Computed values

vdW-DF-cx gives tetragonal GeBiGaS$_{4}$ (No. 119) (remark: doubtful) an electronic density of states near the Fermi level (within about 0.2 eV) of 0.093 states/eV per atom.